Task: estimate the DFT-PBEsol result for the (010) surface plane of magnesium cadmium zinc oxide MgCd2ZnO4 (C2/m, no. 12) (d_slab = 6.3 Å).
Answer: ionization potential 4.97 eV

Q: What does MS0 give for the (100) Sn2Ge3C surface (Imm2, no. 44) (d_slab = 9.7 Å)?
A: The ionization potential is 4.53 eV.

Q: What does DFT-PBEsol give for the (010) Y4N2STe2 surface (C2/m, no. 12) (d_slab = 7.9 Å)?
A: The ionization potential is 4.28 eV.

Q: What does DFT-PBEsol give for the (010) In4NP2As surface (Cm, no. 8) (d_slab = 6.0 Å)?
A: The ionization potential is 5.10 eV.

Task: estimate the DFT-HSE06 result for the (010) Ag2HgGeS3Te surface (Cm, no. 8) (d_slab = 8.0 Å).
Answer: ionization potential 6.44 eV

Q: What does WC give for the (11-20) HgInPSe surface (R3m, no. 160) (d_slab = 10.5 Å)?
A: The ionization potential is 5.20 eV.

Task: estimate the WC result for a two-dimensional crystal of BSe.
Answer: ionization potential 5.63 eV

Q: What does DFT-PBEsol give for the (100) surface plane of lead tin selenide PbSnSe2 (P4/nmm, no. 129) (d_slab = 8.7 Å)?
A: The ionization potential is 4.41 eV.